Computed values

Crystal & Symmetry & System & Theory & Remark & Result \\
\hline
Si$_3$C & P$\bar{3}$m1, no. 164 & Va$_\text{C}^{0}$ defect, 32-atom cell & HSE06 & - & density of states within about 0.4 eV of the Fermi level 0.130 states/eV per atom \\
IrRhZnAl intermetallic & P$\bar{4}$3m, no. 215 & - & HSE06 & - & density of states within about 0.4 eV of the Fermi level 0.220 states/eV per atom \\
HfZr3VN5 & I4mm & - & r2SCAN+rVV10 & not the ground state & density of states within about 0.4 eV of the Fermi level 0.325 states/eV per atom; spin polarisation near the Fermi level 21.56 %; largest spin moment on one atom 1.982 μB \\
Hf2ZrScAl6 & C2 & - & PBEsol & - & density of states within about 0.4 eV of the Fermi level 0.629 states/eV per atom; energy of mixing from HfZrAl3 and HfScAl3 in the C2 structure 6.151 meV/atom \\